BiCuO2 (space group C2/c) / DFT-r2SCAN / bulk modulus K 34 GPa
CdGaON (space group P-3m1) / DFT-r2SCAN / magnetic moment per atom 0.0 μB/atom
Lu3Cu2ZnN (space group Fd-3m) / DFT-r2SCAN / magnetic moment per atom 0.0 μB/atom
cubic NbC(100) slab / the study of adsorption in HSE06+D4 (starting from r²SCAN's structures) / ΔE_H* (HSE06+D4) 0.27 eV
Ba2PbMoO6 (space group Cmc2_1) / DFT-HSE06 / theoretical E_gap 2.9 eV
NiCoN(110) slab (space group P4/mmm), slab: large / DFT-r2SCAN / meta-GGA (r2SCAN) adsorption energy for *F -0.36 eV
PbCdBr4 (space group I4_1/a), anion: Br / r²SCAN+rVV10 / hydrolysis energy (forming HBr) 0.64 eV per H₂O
BaLu4Sn4Se (space group Pmmn) / r²SCAN+rVV10 / magnetic moment per atom 0.0 μB/atom